{"formula": "gas-phase ligand exchange between WF6 and SiCl4 to form WClF5 and SiCl3F", "xc": "transition-state theory with Eckart tunneling on ωB97M-V//ωB97X-D3(BJ)", "remark": "not checked against measurements", "base-10 logarithm of the limiting high-pressure rate constant k_∞ in cm³ molecule⁻¹ s⁻¹ at 100 °C": -33.8, "base-10 logarithm of the limiting high-pressure rate constant k_∞ in cm³ molecule⁻¹ s⁻¹ at 200 °C": -29.7, "base-10 logarithm of the limiting high-pressure rate constant k_∞ in cm³ molecule⁻¹ s⁻¹ at 300 °C": -27.1, "base-10 logarithm of the limiting high-pressure rate constant k_∞ in cm³ molecule⁻¹ s⁻¹ at 400 °C": -25.2}